Calculated properties

According to r2SCAN+rVV10, a free-standing (111) film of 5 cation layers cut from polar orthorhombic (Pca21) ZrO2 (polar axis c, in-plane lattice relaxed, with areas as cut, bare) (remark: not checked against measurements) has an energy of the crystal that it was cut from relative to the bulk monoclinic (P21/c) phase of 34.8 meV per cation and a vacuum level at the polarization's positive face minus that at its negative face of -1.57 eV.
At the r2SCAN on r2SCAN+rVV10 geometries level, a Pca2_1 HfO2 (001) slab in vacuum (4 cation layers) (P ∥ c, 2 H2O(ads) per face, 26 Å² cell) (remark: not checked against measurements) shows an energy of the crystal that it was cut from relative to the bulk monoclinic (P21/c) phase of 61.7 meV per cation.
At the HSE06 on r2SCAN+rVV10 geometries level, a free-standing Hf0.5Zr0.5O2 slab (parent phase: tetragonal P42/nmc, orientation: (110), cation layers: 3) (bare slab with cations ordered in alternating Hf and Zr planes, Miller indices for a 3.6 × 3.6 × 5.2 Å cell) (remark: not checked against measurements) shows an energy of the crystal that it was cut from relative to the bulk monoclinic (P21/c) phase of 124.8 meV per cation.